B2GP-PLYP-D3(BJ)//ωB97X-D3(BJ) gives the gas-phase dissociative electron attachment e⁻ + SiMe2(OSiMe3)2 → CH3Si(O)(CH3)OSi(CH3)3⁻ + SiMe3 (parent molecule: octamethyltrisiloxane) (remark: not checked against measurements) a thermochemical threshold at 0 K of 2.66 eV.

PBE0-D3(BJ)//ωB97X-D3(BJ) predicts that the electron-induced fragmentation of gas-phase IrI into I⁺, a neutral iridium atom and 2 outgoing electrons (remark: not checked against measurements; includes a large, rough spin-orbit shift) has a thermochemical threshold at 0 K of 12.96 eV.

optB88-vdW//r2SCAN+rVV10 gives the reaction Hf(NMe2)4 → HfC8H24N4(H)* (in which the surface's O-H bond parts, with what it took from the surface in brackets; Hf(NMe2)4 = tetrakis(dimethylamido)hafnium) at a full inhibitor layer of 3-hexyne (bound by hexyne + H* → C6H11*; 2.5 per nm²), less one molecule per cell, on OH-terminated amorphous HfO₂ (6.7 OH nm⁻²) (supercell area of 1.19 nm²) (remark: not checked against measurements; one patch of a glass that a learned potential made) a reaction energy before product desorption, relative to the separated reactants of -1.83 eV.

r2SCAN meta-GGA gives ferroelectric Pca21-phase HfO₂ with uncompensated V_O (3.12% of O sites) (clamping: polar-phase (111) plane at -2% biaxial strain, orientation: lowest in energy for this phase, cell: Hf₃₂O₆₂) (remark: not checked against measurements) a min(a_pc, b_pc, c_pc) of 4.993 Å, an intermediate pseudocubic lattice parameter of 5.004 Å and a longest pseudocubic lattice parameter of 5.195 Å.